Task: estimate the r2SCAN+rVV10 result for the band of the B-O stretch of O bonded to B and Hf (mixed with the B-O stretch of O bonded to B and Si; one mode per cell) at the reacting site after the step B-O-H* + Hf(NMe2)4 → B-O-Hf(NMe2)3* + HNMe2 (earlier: BCl3 binds at O-H and loses Cl as HCl, then H2O replaces the grafted group's Cl with OH, releasing HCl (twice)) on α-cristobalite SiO2(101) with a single-silanol density of 4.9 nm⁻² (cell covering 1.6 square nanometres) (remark: such values missed their lab check in r2SCAN+rVV10; the product may have lower forms).
Answer: band position (harmonic approximation) 1375 1/cm and ω_harm (D in place of H) 1363 1/cm